Calculated properties

Compound	System	Functional	Remark	Binding energy of occupied level 12 (counted from the highest, with levels of like energy grouped) [eV]	Binding energy of occupied level 13 (counted from the highest, with levels of like energy grouped) [eV]	Binding energy of occupied level 14 (counted from the highest, with levels of like energy grouped) [eV]	Binding energy of occupied level 15 (counted from the highest, with levels of like energy grouped) [eV]	Binding energy of occupied level 16 (counted from the highest, with levels of like energy grouped) [eV]	Binding energy of occupied level 17 (counted from the highest, with levels of like energy grouped) [eV]
gaseous CF3CH2CHF2	name: 1,1,1,3,3-pentafluoropropane	G0W0@ωB97X-D3(BJ)//ωB97X-D3(BJ)	not checked against measurements	20.1	20.7	22.6	24.0	26.9	38.4